Simulation summary

V-Nb compound V4Nb (R-3m, No. 166), under 12 GPa pressure by HSE06 (remark: without LO-TO splitting) → ω_max(Γ) 258 cm⁻¹
Ir4S3OCl4 (P3m1) by rVV10 (remark: doubtful) → effective mass of electrons 1.26 m0
gallium antimonide (GaSb) (C2/m, No. 12) by HSE06 → average volume per atom 29 A^3/atom
Ti4N2PAs (P-6m2, No. 187) by HSE06 → formation energy from the elements -1.5 eV/atom
Pd-Al compound PdAl (P213, No. 198), ε_biax = +1% in the (001) plane by optB88-vdW → mean density of states in a window of roughly ±0.2 eV centred on EF 0.276 states/eV per atom, E(ε) − E(0) 2.166 meV/atom, mean in-plane stress σ∥ (positive = tensile) 2.309 GPa
Ca-Au-Zn compound Ca2AuZn3 (R-3m, No. 166) by TPSS → mean density of states in a window of roughly ±0.2 eV centred on EF 0.525 states/eV per atom
ordered Mg0.5Zn0.5Pt3 (Fm-3m, No. 225) by rSCAN → average volume per atom 15 A^3/atom
Pd-Mg compound Pd2Mg3 (P-3m1, No. 164) by HSE06 → min. optical phonon freq. at Γ (imag. as negative) 110.1 cm⁻¹
hexagonal close-packed titanium, ε_biax = +2.4% in the (10-10) plane by AM05 → mean density of states in a window of roughly ±0.2 eV centred on EF 1.213 states/eV per atom, ⟨vF⟩ 2.582 10⁵ m/s, E(ε) − E(0) 10.77 meV/atom, mean in-plane stress σ∥ (positive = tensile) 4.424 GPa
Na-Pd compound Na2Pd3 (Immm, No. 71) by HSE06 → calculated Eg 0.0 eV
CdSn3Se4 (cadmium tin selenide) (Pm-3m, No. 221) by r²SCAN → average volume per atom 26 A^3/atom
TaHfWMo (P4mm), on the lattice of TaNbWMo by r²SCAN → electrical resistivity at 300 K 13 μΩ cm
In3BN3P (P3m1, No. 156) by r²SCAN → density 5.997 g/cm3, average distance from each atom to its closest neighbor 1.987 Å, lattice constant a 3.448 Å, c-axis lattice parameter 11.51 Å, first-shell ⟨d⟩ at the In site 2.146 Å
BaHBrCl (Pm) by PBEsol → average volume per atom 26 A^3/atom
Ta-Au-Zn compound TaAuZn2 (Fm-3m, No. 225) by PBEsol → K0 161 GPa
TbY2AuZn2 (P-3m1) by HSE06 → average volume per atom 23 A^3/atom